Calculated properties

With r2SCAN+rVV10, we obtain for orthorhombic PtB (space group Cmcm) a density of states within about 0.2 eV of the Fermi level of 0.335 states/eV per atom and a mean Fermi velocity of 5.892 10⁵ m/s.
With PBEsol, we obtain for LuCuO3 (space group Pm-3m) a bulk modulus of 207 GPa.
Calculations on trigonal MnCs2F6 (space group P-3m1) (-2% equibiaxial strain in (0001)) with PBEsol yield a strain normal to the (0001) plane of 2.174 %.
Calculations on orthorhombic MnGeSb2O8 (space group Cmmm) with PBEsol (remark: not the ground state) yield a density of states within about 0.4 eV of the Fermi level of 0.177 states/eV per atom, a spin polarisation near the Fermi level of 64.31 %, a shear modulus (Hill average) of 77.96 GPa, a Young's modulus (Hill average) of 205.6 GPa, a largest spin moment on one atom of 3.872 μB and a Poisson's ratio (Hill average) of 0.319.